1. bare Pd(110) following chlorine adsorption, 18.7 × 10¹⁴ cm⁻² Cl added, reaction 1/2 Cl2(g) → Cl(surface), A = 0.86 nm² per surface cell: rev-vdW-DF2//r²SCAN+rVV10 (remark: r2SCAN+rVV10 missed its lab check; a rebuilt layer, which a real surface needn't reach; its electronic state is in doubt; r2SCAN+rVV10's magnetism here may be an artefact) mean reaction energy between zero coverage and this coverage -1.17 eV, mean energy of reaction for raising the coverage from 14.0 per nm² to this value -0.79 eV
2. bare Pt(111) following hydrogen adsorption, 22.5 × 10¹⁴ cm⁻² H added, reaction H(g) → H(surface), A = 0.80 nm² per surface cell: RPBE//r²SCAN+rVV10 (remark: r2SCAN+rVV10 missed its lab check; a rebuilt layer, which a real surface needn't reach; r2SCAN+rVV10's magnetism here may be an artefact) mean reaction energy between zero coverage and this coverage -2.45 eV
3. fluorinated wz-ZnO(0001) (initially 5.6 μ-F/nm²) with 0.9 O/nm² replaced at 2 F per O, reaction O(surface) + F2(g) → 2 F(surface) + 1/2 O2(g), A = 1.08 nm² per surface cell: HSE06//r²SCAN+rVV10 (remark: not checked against measurements; a rebuilt layer, which a real surface needn't reach; the polar slab has an unscreened field) mean reaction energy between zero coverage and this coverage -4.90 eV
4. rearranged form of amorphous SiO2 with OH, after adsorbing 2.8 HCl per nm², reaction HCl(g) → HCl(surface, split or whole), 1.45 nm² cell: r²SCAN+rVV10 (remark: not checked against measurements; a rebuilt layer, which a real surface needn't reach; one patch of a glass that a learned potential made) mean reaction energy between zero coverage and this coverage -0.56 eV, mean energy of reaction for raising the coverage from 1.4 per nm² to this value -0.43 eV
5. fluorinated bixbyite In2O3(111), with 3.4 bridging F per nm², after adsorbing 1.1 HF per nm², reaction HF(g) → HF(surface, split or whole), 1.78 nm² cell: rev-vdW-DF2//r²SCAN+rVV10 (remark: not checked against measurements; a rebuilt layer, which a real surface needn't reach) mean reaction energy between zero coverage and this coverage -0.99 eV, mean energy of reaction for raising the coverage from 0.6 per nm² to this value -0.92 eV
6. initially bare TiN(100), after adsorbing 8.4 O per nm², reaction O(g) → O(surface), 0.71 nm² cell: r²SCAN+rVV10 (remark: not checked against measurements; a rebuilt layer, which a real surface needn't reach; the slab may be too thin) mean reaction energy between zero coverage and this coverage -6.29 eV
7. initially bare m-HfO2(-111) after adsorption of 10.7 HBr/nm², reaction HBr(g) → HBr(surface, split or whole), A = 1.31 nm² per surface cell: HSE06//r²SCAN+rVV10 (remark: not checked against measurements; a rebuilt layer, which a real surface needn't reach) mean reaction energy between zero coverage and this coverage -0.73 eV, mean energy of reaction for raising the coverage from 6.9 per nm² to this value -0.04 eV
8. HBr-adsorbed rutile TiO2(110) (surface density 7.8 HBr nm⁻², no preadsorbed species), reaction HBr(g) → HBr(surface, split or whole), A = 1.15 nm² per surface cell: HSE06//r²SCAN+rVV10 (remark: not checked against measurements; sensitive to the slab's thickness) mean reaction energy between zero coverage and this coverage -0.49 eV, mean energy of reaction for raising the coverage from 5.2 per nm² to this value -0.56 eV